DFT results

1. Zn4NiP7 in P1, far pair: r2SCAN+rVV10 calculated E_LUMO − E_HOMO 0.066 eV
2. galena (PbS) in Fm-3m, Ru substituting for Pb, 1 in 16: HSE06 calculated E_LUMO − E_HOMO 0.529 eV
3. Ti₃Pt₂NiSi₃ in Imm2, neutral antisite titanium on the platinum sublattice (Ti_Pt), 36-site supercell: r²SCAN calculated E_LUMO − E_HOMO 0.000 eV
4. In5Ga3TeSe7 in Pm, neutral Se-on-Ga antisite (site 3 of 3), 32-atom cell: HSE06+D3(BJ) calculated E_LUMO − E_HOMO 0.782 eV, total spin magnetic moment of the cell 1 μB, largest atomic spin magnetic moment 0.391 μB